Calculated properties

CuBaSe2(100) surface in P4/nmm, 9.1-Å-thick slab; rev-vdW-DF2; work function φ: 4.8 eV
Hf2TaNi in P4/mmm, (110) surface, 6.6 Å film; DFT (LDA) (remark: doubtful: it includes the strain energy of another functional's geometry); specific surface energy: 2.4 J m⁻²
RhNb5 in P2/m; HISS+SOC; mean atomic volume: 17 Å³ per atom
Y2BiO2 in I4/mmm, Cr substituting for Bi, 1 in 5; hybrid DFT (HSE06) (remark: doubtful: the average over energy may be far from the value at the Fermi level itself, and can even change the other way); electronic DOS in a window of about ±0.4 eV centered on the Fermi energy: 0.064 states/eV per atom; electron spin polarization in an energy window around E_F: 53.24 %
AgAlSe2 in P-4m2, Cd substituting for Ag, 1 in 8; r2SCAN+rVV10; substitution energy: 0.7 eV
VZnLa2O6(11-20) surface in R-3, 5.6-Å-thick slab; DFT (LDA); electron affinity: 3.3 eV
Sc6N5 in C2/m; DFT (r2SCAN); mean atomic volume: 13 Å³ per atom
Sn3InIr2Ca2 in Cm, Sn(Ca)^0 (next to 2 In, 3 Ir and 8 Sn), 32-atom cell, chemical potentials of the pure elements; hybrid DFT (HSE06) (remark: doubtful: it includes the strain energy of another functional's geometry); defect formation enthalpy ΔH_f: 1.8 eV
HgAg2GeS3Se(010) surface in Cm, 15.9-Å-thick slab; r2SCAN+SOC (remark: doubtful: it includes the strain energy of another functional's geometry); specific surface energy: 0.3 J m⁻²
Ag3AsS4 in Pmn21, (100) surface, 3.9 Å film; BLYP+D3 (remark: doubtful: it includes the strain energy of another functional's geometry); specific surface energy: 0.8 J m⁻²
Ga4Al2N5P in R3, C substituting for N (site 3 of 3), 1 in 10; DFT (r2SCAN); a-axis length: 5.659 Å; unit-cell parameter c: 16.12 Å; doped-site bond distance d_avg, averaged over the 4 nearest neighbours: 1.979 Å; relative change in mean atomic volume: 0.779 %
NiPdGe in P4/nmm, Au(Ni), substituted fraction x = 1/8; PET-OMat-S (machine-learned potential); substitution energy: 1.3 eV